{"compound": "1T-TiSe2", "space_group": "P-3m1, no. 164", "system": "crystal structure from r2SCAN", "method": "LAK", "remark": "without dispersion, so weakly bound layers or chains may lie too far apart; it has a gap, or nearly one, in some functional, so may be no metal; the lattice has imaginary phonons at 295 K in one or more functionals", "ballistic conductance per area (across the (0001) plane) [×10¹⁵ S/m²]": 0.0196, "ballistic conductance per area (across the (10-10) plane) [×10¹⁵ S/m²]": 0.0670, "ballistic conductance per area (across the (11-20) plane) [×10¹⁵ S/m²]": 0.0671, "ballistic conductance per area (across the (10-11) plane) [×10¹⁵ S/m²]": 0.0617}
{"compound": "BHBr2 adsorbed on Mo(111)", "method": "rev-vdW-DF2", "remark": "this method missed its lab check", "adsorption energy (negative if bound) [eV]": -2.90, "formation energy (against HBr(g), BH3(g) and H2(g)) [eV]": -4.46}
{"compound": "free-standing HfO2 slab (parent phase: polar orthorhombic Pca21, orientation: (111), cation layers: 5)", "system": "polar axis along c, 3 H2O adsorbed on each surface per 45 Å² cell", "method": "r2SCAN+rVV10", "remark": "not checked against measurements", "mean bond length of O bound to 3 cations (at the polarization's positive face) [Å]": 2.11, "mean Bader charge of O bound to 3 cations (at the polarization's positive face) [e]": -1.32, "mean bond length of O bound to 4 cations (at the polarization's positive face) [Å]": 2.19, "mean Bader charge of O bound to 4 cations (at the polarization's positive face) [e]": -1.34, "mean bond length of OH bound to 1 cation (at the polarization's positive face) [Å]": 2.08, "mean Bader charge of OH bound to 1 cation (at the polarization's positive face) [e]": -0.69}
{"compound": "monoclinic YAl3N4", "space_group": "Cm, no. 8", "system": "Zn substitutional on Y (ZnY), ordered alloy, chemical potentials referenced to the elemental phases", "method": "hybrid DFT (HSE06)", "remark": "a hybrid suits this metal reservoir poorly; not checked against measurements", "formation energy with Fermi level in mid gap [eV]": 2.29, "most stable charge with Fermi level in mid gap [e]": -1, "formation energy with Fermi level at valence band top (charge +1) [eV]": 2.10, "formation energy with Fermi level at valence band top (charge 0) [eV]": 3.01, "formation energy with Fermi level at valence band top (charge -1) [eV]": 4.16}
{"compound": "interstitial H near the interface of amorphous HfO2 on amorphous Al2O3", "system": "1.4 Å into the amorphous Al2O3 from interface 2, bonded to 1 O at charge +1, bonded to 2 Hf at charge -1, Fermi level at the VBM of amorphous HfO2, against H2 molecules", "method": "hybrid DFT (HSE06)", "remark": "one site in one model; not converged with the cell's size; its depth differs with its charge; not checked against measurements", "formation energy (charge -1) [eV]": 3.77}
{"compound": "cubic AlSb", "system": "In substitutional on Al (InAl), neutral charge state", "method": "DFT (PBEsol)", "remark": "its small supercell probably lowers the symmetry", "distance from In to Sb (the 4 nearest Sb) [Å]": 2.79, "stretching force constant between In and Sb (the 4 nearest Sb) [eV/Å²]": 5.2}
{"compound": "one iridium atom on an unsupported hexagonal BN monolayer with a 21.8° tilt boundary of five- and seven-membered rings, with N-N bonds", "method": "HSE06+rVV10 on r2SCAN+rVV10 geometries", "remark": "the same calculation in r2SCAN+rVV10 missed its lab check", "binding energy (at its deepest site, against the free atom, positive if bound) [eV]": 1.92, "energy relative to an adatom on the pristine sheet (at its deepest site) [eV]": -1.03}
{"compound": "gaseous In(allyl)", "method": "PBE0-D3(BJ)", "dipole moment [D]": 0.72, "HOMO energy [eV]": -5.64, "calculated HOMO-LUMO gap [eV]": 4.09, "zero-point energy [kJ/mol]": 178.8, "standard entropy at 298 K [J/(mol K)]": 316, "harmonic wavenumber of the strongest infrared band [cm-1]": 817}